Computed values

PBE run on ZrTiN2O (Cc) finished: E_form = -1.95 eV per atom